Relaxed structures from a DFT study of interstitial F at the perfect 60° dislocation in Si (Fd-3m)

They can include metastable forms and reference structures, such as a clean host or a free molecule. Learned potentials proposed many of the starting structures, and made any amorphous part.

The defect in the dipole's cell (FSi576, charge -1), relaxed in r2SCAN:
577
Lattice="18.2425 -18.9558 -1.0481 21.6862 18.9558 0.6063 0 0 15.3992" pbc="T T T"
Si 17.622 -2.761 -0.056
Si 23.821 -0.397 -0.15
Si 25.947 0.476 -0.071
Si 19.824 -16.2 0.007
Si 22.109 -15.401 0.022
Si 15.474 -3.599 0.01
Si 22.103 -3.556 -0.023
Si 24.31 -2.735 0.003
Si 15.47 -15.434 0.059
Si 15.632 -13.083 0.131
Si 22.274 -13.032 0.072
Si 17.838 -12.252 0.086
Si 24.547 -12.267 0.114
Si 17.888 -9.892 0.107
Si 24.593 -9.872 0.113
Si 20.098 -9.085 0.084
Si 13.496 -6.839 0.145
Si 20.046 -6.721 0.055
Si 26.839 -6.642 0.132
Si 15.636 -5.953 0.088
Si 22.257 -5.922 0.057
Si 11.297 -3.181 0.143
Si 13.534 -9.158 0.173
Si 26.847 -9.067 0.174
Si 29.088 -5.74 0.203
Si 29.079 -3.283 0.169
Si 11.336 -9.896 0.338
Si 10.892 -0.933 0.332
Si 31.515 -2.616 0.365
Si 9.126 -6.147 0.479
Si 38.803 -0.424 0.512
Si 32.161 -0.294 0.495
Si 34.47 0.402 0.505
Si 6.912 -6.791 0.598
Si 9.143 -3.86 0.586
Si 34.935 2.731 0.718
Si 4.99 -2.747 0.752
Si 30.783 3.817 0.9
Si 33.016 6.752 0.875
Si 5.438 -0.411 0.966
Si 7.711 0.311 1.037
Si 1.151 0.412 0.972
Si 30.802 6.103 1.002
Si 29.174 0.709 1.143
Si 8.401 2.622 1.134
Si 28.598 9.858 1.131
Si 28.686 2.962 1.267
Si 10.841 3.294 1.344
Si 10.84 5.749 1.299
Si 26.459 6.771 1.295
Si 13.084 9.069 1.32
Si 26.408 9.099 1.284
Si 24.303 13.063 1.343
Si 17.674 5.915 1.434
Si 24.298 5.934 1.39
Si 13.092 6.642 1.363
Si 19.887 6.71 1.429
Si 19.835 9.074 1.4
Si 15.341 9.87 1.377
Si 22.047 9.877 1.372
Si 22.095 12.237 1.392
Si 15.386 12.266 1.376
Si 17.662 13.026 1.414
Si 24.458 15.416 1.414
Si 15.619 2.728 1.499
Si 22.311 2.747 1.539
Si 17.827 3.549 1.517
Si 24.462 3.586 1.477
Si 17.829 15.394 1.464
Si 20.117 16.189 1.474
Si 13.971 -0.457 1.679
Si 20.525 -0.412 1.74
Si 16.109 0.39 1.669
Si 27.232 -0.274 1.84
Si 22.697 0.403 1.752
Si 18.754 -15.401 1.942
Si 18.752 -3.568 1.886
Si 14.373 -2.809 1.929
Si 20.935 -2.759 1.879
Si 16.515 -16.238 1.962
Si 18.927 -13.04 2
Si 21.165 -12.238 1.997
Si 21.217 -9.87 2.009
Si 16.793 -9.098 2.037
Si 23.454 -9.079 2.028
Si 16.735 -6.745 2.014
Si 23.416 -6.7 1.994
Si 18.918 -5.928 1.972
Si 25.648 -5.882 2.034
Si 12.362 -3.911 2.047
Si 25.539 -3.499 1.961
Si 27.769 -2.603 2.037
Si 14.576 -12.263 2.065
Si 14.61 -9.927 2.094
Si 27.973 -9.914 2.117
Si 30.226 -6.61 2.146
Si 12.432 -6.193 2.122
Si 10.233 -9.171 2.3
Si 32.517 -5.871 2.25
Si 32.633 -3.483 2.286
Si 34.983 -2.755 2.348
Si 10.227 -6.87 2.363
Si 35.492 -0.422 2.424
Si 37.765 0.38 2.448
Si 31.172 0.684 2.389
Si 5.864 -5.967 2.545
Si 8.123 -2.953 2.546
Si 5.937 -3.64 2.644
Si 33.959 3.61 2.67
Si 10.844 -0.9 2.776
Si 31.761 2.923 2.765
Si 34.058 5.939 2.771
Si 2.196 -0.398 2.895
Si 4.483 0.406 2.935
Si 8.567 -0.671 2.958
Si 4.955 2.744 2.994
Si 29.71 6.819 2.967
Si 29.693 9.122 3.03
Si 7.301 3.468 3.061
Si 7.42 5.86 3.096
Si 27.558 5.995 3.204
Si 9.708 6.605 3.201
Si 11.961 9.912 3.228
Si 25.317 9.915 3.203
Si 25.347 12.246 3.247
Si 12.147 2.627 3.325
Si 27.674 3.658 3.275
Si 14.283 5.882 3.309
Si 16.518 6.696 3.346
Si 23.192 6.728 3.312
Si 16.479 9.077 3.31
Si 23.137 9.081 3.289
Si 18.719 9.863 3.324
Si 18.771 12.231 3.335
Si 21.012 13.03 3.328
Si 25.564 2.788 3.417
Si 14.392 3.498 3.387
Si 21.174 3.559 3.443
Si 21.007 5.917 3.359
Si 21.19 15.39 3.387
Si 23.434 16.221 3.367
Si 12.684 0.307 3.505
Si 18.99 2.751 3.463
Si 17.214 -0.422 3.638
Si 19.375 0.403 3.634
Si 23.905 -0.392 3.703
Si 26.069 0.475 3.72
Si 22.103 -3.553 3.826
Si 17.631 -2.765 3.801
Si 19.823 -16.197 3.855
Si 15.472 -15.433 3.901
Si 22.105 -15.393 3.869
Si 22.272 -13.027 3.92
Si 17.841 -12.252 3.935
Si 20.099 -9.085 3.932
Si 20.047 -6.72 3.902
Si 15.638 -5.957 3.944
Si 22.258 -5.921 3.905
Si 15.485 -3.601 3.855
Si 11.219 -3.001 3.856
Si 24.316 -2.739 3.851
Si 15.632 -13.079 3.97
Si 24.545 -12.263 3.961
Si 17.888 -9.892 3.955
Si 24.593 -9.87 3.961
Si 26.848 -9.069 4.023
Si 13.51 -6.874 4.049
Si 26.839 -6.643 3.98
Si 29.092 -5.753 4.047
Si 29.079 -3.305 4.002
Si 13.542 -9.184 4.052
Si 11.336 -9.908 4.193
Si 31.517 -2.638 4.208
Si 9.134 -6.1 4.315
Si 32.127 -0.314 4.261
Si 34.443 0.402 4.345
Si 6.92 -6.759 4.439
Si 9.134 -3.801 4.41
Si 38.81 -0.429 4.358
Si 5.016 -2.748 4.617
Si 34.933 2.734 4.56
Si 33.014 6.74 4.73
Si 1.138 0.417 4.812
Si 30.805 3.784 4.758
Si 5.539 -0.423 4.857
Si 30.8 6.081 4.854
Si 7.882 0.29 4.975
Si 8.433 2.627 4.995
Si 28.597 9.889 4.974
Si 26.433 6.834 5.092
Si 26.397 9.149 5.107
Si 10.856 3.302 5.203
Si 10.847 5.753 5.154
Si 24.296 5.941 5.232
Si 13.097 6.643 5.215
Si 13.087 9.068 5.172
Si 19.834 9.074 5.249
Si 15.343 9.866 5.229
Si 22.047 9.879 5.221
Si 22.097 12.239 5.243
Si 15.39 12.258 5.228
Si 24.308 13.06 5.196
Si 15.606 2.729 5.345
Si 28.717 2.961 5.264
Si 24.448 3.588 5.322
Si 17.67 5.913 5.284
Si 19.883 6.709 5.279
Si 17.665 13.02 5.264
Si 17.834 15.386 5.312
Si 24.474 15.416 5.274
Si 20.118 16.186 5.321
Si 22.3 2.754 5.38
Si 17.821 3.545 5.365
Si 13.836 -0.501 5.5
Si 15.999 0.379 5.502
Si 20.538 -0.411 5.571
Si 22.699 0.409 5.564
Si 18.756 -3.57 5.74
Si 20.937 -2.758 5.729
Si 27.237 -0.315 5.703
Si 16.518 -16.232 5.809
Si 18.758 -15.402 5.793
Si 21.167 -12.239 5.849
Si 23.415 -6.701 5.844
Si 18.927 -5.929 5.823
Si 12.29 -3.739 5.81
Si 25.538 -3.502 5.809
Si 14.375 -2.81 5.766
Si 18.928 -13.041 5.851
Si 14.594 -12.276 5.92
Si 21.217 -9.87 5.859
Si 16.799 -9.095 5.888
Si 23.455 -9.081 5.878
Si 16.744 -6.741 5.865
Si 12.385 -6.064 5.938
Si 25.649 -5.884 5.885
Si 27.785 -2.632 5.879
Si 14.628 -9.95 5.953
Si 27.974 -9.91 5.968
Si 30.228 -6.606 5.998
Si 10.238 -9.146 6.14
Si 32.52 -5.87 6.1
Si 32.645 -3.482 6.136
Si 10.219 -6.844 6.203
Si 34.993 -2.756 6.194
Si 31.384 0.653 6.238
Si 35.503 -0.424 6.254
Si 37.779 0.384 6.29
Si 5.88 -5.958 6.401
Si 8.186 -2.951 6.419
Si 29.099 0.883 6.395
Si 5.982 -3.628 6.509
Si 34.003 3.622 6.529
Si 31.815 2.941 6.624
Si 34.074 5.949 6.625
Si 2.172 -0.397 6.724
Si 4.441 0.417 6.745
Si 4.952 2.749 6.835
Si 29.706 6.851 6.801
Si 8.77 -0.726 6.916
Si 7.299 3.482 6.902
Si 7.419 5.87 6.941
Si 29.698 9.15 6.867
Si 27.501 6.166 7.027
Si 27.575 3.882 7.069
Si 9.707 6.611 7.051
Si 23.139 9.085 7.138
Si 11.962 9.914 7.079
Si 25.323 9.914 7.059
Si 25.36 12.249 7.101
Si 12.15 2.597 7.184
Si 25.557 2.796 7.249
Si 14.39 3.489 7.242
Si 14.281 5.875 7.163
Si 21.009 5.919 7.208
Si 16.515 6.692 7.198
Si 23.195 6.732 7.159
Si 16.478 9.072 7.163
Si 18.718 9.86 7.175
Si 18.769 12.228 7.187
Si 21.009 13.027 7.178
Si 21.182 15.387 7.236
Si 23.421 16.219 7.21
Si 18.987 2.751 7.311
Si 21.171 3.558 7.291
Si 12.75 0.282 7.43
Si 17.205 -0.417 7.45
Si 23.82 -0.395 7.527
Si 19.377 0.402 7.459
Si 25.962 0.45 7.533
Si 17.621 -2.759 7.644
Si 19.827 -16.201 7.709
Si 22.111 -15.401 7.722
Si 15.473 -3.596 7.71
Si 22.104 -3.554 7.675
Si 24.311 -2.732 7.697
Si 15.491 -15.43 7.76
Si 15.641 -13.079 7.83
Si 22.275 -13.031 7.772
Si 24.548 -12.266 7.814
Si 17.845 -12.248 7.786
Si 17.891 -9.889 7.806
Si 24.594 -9.87 7.813
Si 20.101 -9.083 7.784
Si 13.498 -6.832 7.844
Si 20.048 -6.719 7.754
Si 26.843 -6.638 7.832
Si 15.638 -5.949 7.788
Si 22.258 -5.92 7.756
Si 11.298 -3.178 7.843
Si 13.54 -9.15 7.871
Si 26.85 -9.066 7.874
Si 29.096 -5.744 7.9
Si 29.094 -3.289 7.86
Si 11.341 -9.879 8.037
Si 10.891 -0.93 8.033
Si 31.547 -2.625 8.059
Si 32.265 -0.321 8.14
Si 9.126 -6.141 8.178
Si 38.812 -0.426 8.216
Si 34.534 0.396 8.211
Si 6.911 -6.782 8.297
Si 9.143 -3.856 8.286
Si 34.962 2.735 8.418
Si 4.99 -2.748 8.453
Si 30.8 3.855 8.575
Si 33.027 6.771 8.572
Si 5.436 -0.412 8.667
Si 7.71 0.31 8.737
Si 1.158 0.409 8.674
Si 30.81 6.138 8.687
Si 29.081 0.915 8.834
Si 8.4 2.621 8.834
Si 28.594 9.87 8.83
Si 28.642 3.164 8.968
Si 10.841 3.294 9.045
Si 10.841 5.749 9
Si 26.421 6.842 8.987
Si 13.085 9.069 9.024
Si 26.389 9.152 8.981
Si 24.304 13.06 9.044
Si 17.675 5.916 9.135
Si 24.288 5.938 9.084
Si 13.093 6.642 9.065
Si 19.887 6.711 9.129
Si 19.836 9.075 9.1
Si 15.343 9.867 9.08
Si 22.048 9.878 9.072
Si 22.095 12.237 9.093
Si 15.389 12.261 9.082
Si 17.665 13.022 9.116
Si 24.459 15.414 9.115
Si 15.619 2.729 9.199
Si 22.295 2.753 9.231
Si 17.827 3.551 9.217
Si 24.445 3.585 9.165
Si 17.834 15.39 9.168
Si 20.122 16.188 9.176
Si 13.971 -0.455 9.38
Si 20.517 -0.412 9.427
Si 16.108 0.391 9.37
Si 22.686 0.409 9.427
Si 27.196 -0.261 9.482
Si 18.759 -15.398 9.645
Si 18.752 -3.566 9.585
Si 14.373 -2.806 9.63
Si 20.934 -2.758 9.576
Si 16.523 -16.235 9.668
Si 18.93 -13.037 9.701
Si 21.168 -12.235 9.698
Si 21.22 -9.866 9.709
Si 16.795 -9.096 9.736
Si 23.457 -9.074 9.727
Si 16.736 -6.743 9.713
Si 23.421 -6.693 9.693
Si 18.919 -5.926 9.671
Si 25.654 -5.87 9.733
Si 12.363 -3.907 9.747
Si 25.546 -3.483 9.655
Si 27.786 -2.581 9.721
Si 14.581 -12.259 9.763
Si 14.613 -9.923 9.793
Si 27.974 -9.913 9.818
Si 12.434 -6.189 9.822
Si 30.224 -6.602 9.853
Si 31.23 0.718 9.949
Si 10.236 -9.161 10
Si 32.516 -5.867 9.954
Si 32.638 -3.479 9.999
Si 10.229 -6.862 10.063
Si 34.988 -2.755 10.051
Si 35.511 -0.426 10.143
Si 5.864 -5.967 10.249
Si 8.123 -2.953 10.247
Si 37.78 0.383 10.154
Si 5.937 -3.64 10.346
Si 31.772 2.951 10.432
Si 33.975 3.618 10.359
Si 10.844 -0.899 10.478
Si 34.063 5.947 10.466
Si 2.197 -0.401 10.6
Si 4.483 0.405 10.637
Si 8.566 -0.671 10.658
Si 4.955 2.744 10.695
Si 29.713 6.836 10.659
Si 29.696 9.136 10.726
Si 7.301 3.468 10.762
Si 7.421 5.86 10.796
Si 27.599 3.793 10.943
Si 27.527 6.099 10.888
Si 9.708 6.606 10.902
Si 11.961 9.916 10.93
Si 25.313 9.922 10.922
Si 12.148 2.627 11.025
Si 14.284 5.882 11.011
Si 16.519 6.696 11.048
Si 23.191 6.729 11.013
Si 16.48 9.076 11.014
Si 23.136 9.082 10.99
Si 18.721 9.862 11.026
Si 18.772 12.23 11.038
Si 25.346 12.251 10.957
Si 21.014 13.029 11.03
Si 25.542 2.8 11.106
Si 14.394 3.498 11.088
Si 21.172 3.559 11.145
Si 21.006 5.918 11.061
Si 21.191 15.389 11.091
Si 23.436 16.217 11.07
Si 12.684 0.307 11.207
Si 18.989 2.751 11.164
Si 17.219 -0.421 11.338
Si 19.382 0.404 11.333
Si 23.881 -0.384 11.37
Si 26.035 0.483 11.4
Si 22.105 -3.551 11.523
Si 17.632 -2.765 11.501
Si 24.317 -2.729 11.547
Si 19.824 -16.196 11.559
Si 15.466 -15.43 11.601
Si 22.105 -15.392 11.571
Si 22.273 -13.026 11.621
Si 17.839 -12.251 11.635
Si 20.099 -9.083 11.632
Si 20.047 -6.718 11.601
Si 15.639 -5.955 11.644
Si 22.259 -5.918 11.603
Si 15.486 -3.6 11.555
Si 11.219 -3 11.557
Si 15.63 -13.077 11.67
Si 24.546 -12.261 11.661
Si 17.888 -9.891 11.655
Si 24.593 -9.867 11.661
Si 26.848 -9.064 11.722
Si 13.512 -6.872 11.749
Si 26.84 -6.637 11.681
Si 29.086 -5.731 11.75
Si 29.077 -3.272 11.708
F 29.252 -0.012 11.689
Si 13.544 -9.181 11.751
Si 11.339 -9.903 11.891
Si 31.515 -2.597 11.902
Si 32.097 -0.254 11.945
Si 9.135 -6.1 12.017
Si 34.427 0.411 12.038
Si 6.921 -6.762 12.142
Si 9.134 -3.801 12.111
Si 38.809 -0.428 12.068
Si 5.016 -2.749 12.32
Si 34.925 2.737 12.259
Si 30.814 3.801 12.431
Si 33.02 6.747 12.425
Si 1.137 0.418 12.516
Si 30.808 6.093 12.542
Si 5.539 -0.424 12.559
Si 7.882 0.29 12.676
Si 8.434 2.627 12.695
Si 28.6 9.884 12.68
Si 28.694 3.021 12.816
Si 26.437 6.831 12.828
Si 26.4 9.146 12.826
Si 10.856 3.302 12.903
Si 10.847 5.754 12.854
Si 24.296 5.944 12.934
Si 13.096 6.644 12.915
Si 13.086 9.071 12.873
Si 15.342 9.87 12.93
Si 22.049 9.877 12.925
Si 22.097 12.237 12.946
Si 15.387 12.264 12.933
Si 24.309 13.058 12.907
Si 15.609 2.727 13.046
Si 24.445 3.592 13.026
Si 17.672 5.91 12.986
Si 19.886 6.707 12.983
Si 19.835 9.073 12.952
Si 17.663 13.022 12.966
Si 17.832 15.388 13.018
Si 24.475 15.414 12.98
Si 20.116 16.187 13.024
Si 22.299 2.754 13.084
Si 17.824 3.542 13.068
Si 13.839 -0.503 13.201
Si 16.004 0.378 13.203
Si 29.071 0.745 13.165
Si 20.55 -0.41 13.271
Si 22.715 0.412 13.268
Si 18.758 -3.57 13.439
Si 20.94 -2.758 13.428
Si 16.507 -16.232 13.511
Si 18.75 -15.402 13.493
Si 21.164 -12.239 13.549
Si 23.412 -6.702 13.543
Si 18.926 -5.93 13.523
Si 12.289 -3.743 13.51
Si 25.533 -3.503 13.511
Si 14.374 -2.812 13.467
Si 27.081 -0.317 13.472
Si 18.924 -13.041 13.551
Si 14.583 -12.283 13.62
Si 21.215 -9.871 13.559
Si 16.796 -9.099 13.588
Si 23.453 -9.082 13.578
Si 16.743 -6.743 13.564
Si 12.383 -6.068 13.638
Si 25.645 -5.886 13.585
Si 27.768 -2.614 13.594
Si 14.624 -9.956 13.653
Si 27.974 -9.907 13.667
Si 30.223 -6.595 13.699
Si 10.236 -9.155 13.841
Si 32.513 -5.851 13.799
Si 32.629 -3.456 13.837
Si 10.218 -6.851 13.903
Si 34.982 -2.746 13.894
Si 35.473 -0.413 13.959
Si 37.756 0.385 13.991
Si 31.247 0.677 13.983
Si 5.882 -5.961 14.104
Si 8.186 -2.952 14.12
Si 5.983 -3.631 14.21
Si 33.967 3.606 14.224
Si 31.765 2.943 14.329
Si 34.061 5.935 14.322
Si 2.172 -0.395 14.426
Si 4.441 0.418 14.445
Si 4.953 2.75 14.535
Si 29.714 6.827 14.506
Si 8.771 -0.728 14.616
Si 7.3 3.483 14.601
Si 7.419 5.871 14.64
Si 29.698 9.13 14.569
Si 27.534 6.069 14.727
Si 9.708 6.613 14.75
Si 27.635 3.762 14.774
Si 23.142 9.082 14.842
Si 11.961 9.922 14.778
Si 25.33 9.901 14.778
Si 25.364 12.24 14.811
Si 12.151 2.596 14.884
Si 14.39 3.488 14.941
Si 14.28 5.874 14.862
Si 21.013 5.915 14.912
Si 16.515 6.692 14.898
Si 23.199 6.729 14.866
Si 16.477 9.072 14.862
Si 18.716 9.86 14.876
Si 18.768 12.228 14.887
Si 21.008 13.027 14.879
Si 21.181 15.387 14.936
Si 23.419 16.223 14.911
Si 18.993 2.749 15.014
Si 25.558 2.8 14.953
Si 21.178 3.555 14.999
Si 12.75 0.28 15.129
Si 17.214 -0.418 15.151
Si 19.389 0.401 15.162
